Within HSE06, a (110) slab of Cu2InZr (roughly 9 Å in thickness, outermost Cu sites occupied by Co) is found to have a computed electronic band gap of 0.00 eV. Cu2Y3Zn4 (001) (space group #12) (15.1 Å slab) was studied in PBEsol, where its computed electronic band gap equals 0.00 eV. Ga2MgTe4 (space group #121) was studied in HISS, where its computed electronic band gap equals 1.62 eV. Within HSE06, the (100) surface of Rh2Si (space group Pnma) (5.4 Å film) is found to have a computed electronic band gap of 0.00 eV. A (110) slab of Si2Y (~8 Å thick) was studied in HSE06, where its computed electronic band gap equals 0.00 eV. Within PBEsol, Ag2BaS2SeSnTe (space group #1) is found to have a computed electronic band gap of 0.41 eV. Within HSE06, Mg4Pt2Y (001) (space group #136) (11.1 Å slab) is found to have a computed electronic band gap of 0.00 eV. The (100) surface of TiTaSi (space group P4/nmm) (10.7 Å film) was studied in PBEsol, where its computed electronic band gap equals 0.00 eV. Within HSE06, AsGaIn2P2 (010) (space group #8) (8.2 Å slab) is found to have a computed electronic band gap of 1.88 eV. Within HISS, Al4GaY5 (110) (space group #123) (10.1 Å slab) is found to have a computed electronic band gap of 0.00 eV. Y3RhPd2Sn3 (space group P-62m) was studied in r²SCAN+SOC, where its computed electronic band gap equals 0.00 eV. Within HSE06, GaMgPd (space group #189) is found to have a computed electronic band gap of 0.00 eV.